DFT results

SiBr3N(CH3)2* → SiBr2N(CH3)2* + Br* elementary reaction on Si-terminated ZrSi2 ((021) facet, axes c < a < b) by RPBE//rev-vdW-DF2 (remark: the reactant is unbound in this method, so this means little) => transition-state energy relative to the adsorbed reactant 0.55 eV
surface reaction Si2Cl6(ads) → 2 SiCl3(ads) on Si-terminated NbSi2(10-12) with 3.3 N(CH3)2 per nm² coadsorbed, periodic surface cell of 1.53 square nanometres by rev-vdW-DF2 (remark: this method missed its lab check on clean surfaces' barriers; an adsorbed state may be short-lived; the surface itself rearranges; the layer rearranges into a higher form than its reference, and a lower one may exist; the search may have missed a lower arrangement of the layer; a lower path, on which other bonds change too, may exist; only an estimate, as no saddle converged) => transition-state energy relative to the adsorbed reactant 1.90 eV